Fe2SnSi [P-6m2]
functional: GGA-PBEsol
formation energy from the elements: -0.14 eV atom⁻¹

SnSSe [C2/m]
functional: PBEsol+D3(BJ)
remark: doubtful: it includes the strain energy of another functional's geometry
formation energy from the elements: -0.47 eV atom⁻¹

MoAsF [R3m], isolated sheet, 1L
functional: PET-MAD-S 1.6+D3(BJ) (machine-learned potential)
formation energy from the elements: -0.91 eV atom⁻¹

hexagonal nickel monosulfide
functional: vdW-DF-C09
formation energy from the elements: -0.52 eV atom⁻¹
expt.: formation enthalpy -92.8 kJ/mol (NiAs type, 298 K)

InScGaAlO$_{6}$ [R3]
functional: GGA-PBEsol
formation energy from the elements: -2.53 eV atom⁻¹

SbVSe4 [Imma]
functional: GGA-PBEsol
formation energy from the elements: -0.42 eV atom⁻¹

mullite-type Bi$_{2}$Al$_{4}$O$_{9}$
functional: GGA-PBE
remark: doubtful: it includes the strain energy of another functional's geometry
formation energy from the elements: -2.38 eV atom⁻¹

Ba$_{2}$PbAs$_{2}$O$_{8}$ [P1]
functional: SevenNet-0 (machine-learned potential)
formation energy from the elements: -1.99 eV atom⁻¹

W$_{3}$S$_{3}$TeSe$_{2}$ [Cm], isolated sheet, 1L
functional: rev-vdW-DF2
formation energy from the elements: -0.58 eV atom⁻¹

Ge$_{6}$SnC [Cm]
functional: LAK
remark: doubtful: it includes the strain energy of another functional's geometry
formation energy from the elements: 0.38 eV atom⁻¹

boron nitride [P-6m2], isolated sheet, 1L
functional: rev-vdW-DF2
formation energy from the elements: -1.31 eV atom⁻¹

In$_{4}$Ga$_{2}$Al$_{2}$SbAs$_{7}$ [Amm2]
functional: PBE+D3
remark: doubtful: it includes the strain energy of another functional's geometry
formation energy from the elements: -0.29 eV atom⁻¹